Simulation summary

DFT-HSE06 predicts that ZnRu₄Ni₂Hf [Amm2, #38] (ε_biax = -1.5% in the (001) plane) has a calculated electronic band gap of 0.0 eV.
When unstrained SnO (P4/nmm) is measured, the band gap is 0.7 eV (indirect, approximate). HISS predicts that α-SnO [P4/nmm] (+1.2% shear strain between [001] and [110]) has a calculated electronic band gap of 0.5 eV.
r2SCAN+D3(BJ) predicts that As₄Te₃ [R-3m, #166] (keeping the As₄Se₃ lattice) has a calculated electronic band gap of 0.0 eV.
PBEsol+DMFT predicts that CoMn₂Cr [Fm-3m, #225] (ε_biax = +2.4% in the (110) plane) has a calculated electronic band gap of 0.0 eV.
optB88-vdW gives Ti₃GeO [Pm-3m, #221] a calculated electronic band gap of 0.0 eV.
DFT-HSE06 gives NiSeTe [P2₁3, #198] (under 7.5 GPa) a calculated electronic band gap of 0.0 eV.
DFT (LDA) gives Ta2WSi3C6 [P3m1] a calculated electronic band gap of 0.0 eV.
GW (G0W0@PBE) predicts that AlBN2 [P3m1] has a calculated electronic band gap of 5.6 eV.
DD-r2SCANH gives CsScZnF6 [P312] a calculated electronic band gap of 11.5 eV.
DFT (LDA) predicts that MgTi2O4 [Fd-3m] (-3.6% biaxial strain in the (111) plane) has a calculated electronic band gap of 0.0 eV.
GLLB-SC predicts that Zn₅MgSe₂Te₄ [P3m1, #156] (ε_biax = -2.4% in the (0001) plane) has a calculated electronic band gap of 1.2 eV.
HISS gives Ga₃Zn₄CuY₂ [P-4m2, #115] a calculated electronic band gap of 0.0 eV.
DFT-HSE06 predicts that Sb4As2SeS2 [P-1] (P-1 order) has a calculated electronic band gap of 0.0 eV.
WC gives WMoRu5Ag [Amm2] (+0.8% biaxial strain in the (001) plane) a calculated electronic band gap of 0.0 eV.
HSE06+D3(BJ) gives C₂₉H₂₃OP [Cc, #9] (under 1 GPa) a calculated electronic band gap of 4.4 eV.
When unstrained Mn3Si (Fm-3m) is measured, the band gap is 0 eV (metallic, no gap). PBEsol+DMFT gives trimanganese silicide [Fm-3m, #225] (+1% equibiaxial strain in (001), other strain components zero) a calculated electronic band gap of 0.0 eV.
HISS gives In₃Ti₅ [Cmmm, #65] a calculated electronic band gap of 0.0 eV.
r2SCANh gives Ta2VO6 [P42/mnm] (+2% biaxial strain in the (001) plane) (remark: not the ground state) a calculated electronic band gap of 1.2 eV.
DFT-HSE06 gives ordered In₀.₅Sc₀.₅N [P-6m2, #187] a calculated electronic band gap of 1.2 eV.
DFT-PBEsol predicts that Sc6Fe3Zn3BC2 [C2/m] has a calculated electronic band gap of 0.0 eV.
In the lab, CoB (Pnma) shows a band gap of 0 eV (a metal, no gap). DFT-HSE06 predicts that cobalt monoboride [I4₁/amd, #141] has a calculated electronic band gap of 0.0 eV.
DFT-HSE06 predicts that ordered Hf₀.₂Ti₀.₈N [I4/mmm, #139] (uniaxial strain ε = +1.5% along [110]) has a calculated electronic band gap of 0.0 eV.
DFT (LDA) predicts that In₆S₂OSe₆ [Imm2, #44] has a calculated electronic band gap of 0.9 eV.
HSE03 gives CrRaS₂ [P4/nmm, #129] (↑↓↑↓ spin stacking of (100) planes) a calculated electronic band gap of 1.5 eV.
DFT-r2SCAN gives MoSnPtTe₆ [P3m1, #156] a calculated electronic band gap of 0.0 eV.
DFT-r2SCAN gives Au2SnSb [Imma] a calculated electronic band gap of 0.0 eV.
DFT-r2SCAN gives Sc5SeS4 [Immm] (-1.5% uniaxial strain along [100], other dimensions held) a calculated electronic band gap of 0.0 eV.
DFT-PBEsol predicts that NiCo₂W [P4/mmm, #123] (+2.4% axial strain along [001] at fixed cross-section) has a calculated electronic band gap of 0.0 eV.
PBEsol+DMFT predicts that Co₆BaAs₂ [P4/mmm, #123] (ε_biax = +0.8% in the (001) plane) has a calculated electronic band gap of 0.0 eV.
In experiments on unstrained V3N (phase not stated), the band gap is 0 eV (metallic, no gap). DFT-HSE06 gives V3N [P-6m2] (on the lattice of Mn3N) a calculated electronic band gap of 0.0 eV.
DFT-HSE06 gives PtCdSr₃O₆ [C2/c, #15] (keeping the Sr₃CuPtO₆ lattice) a calculated electronic band gap of 4.0 eV.
rMS-RPBEl gives Ga₆Sr [P4/mmm, #123] a calculated electronic band gap of 0.0 eV.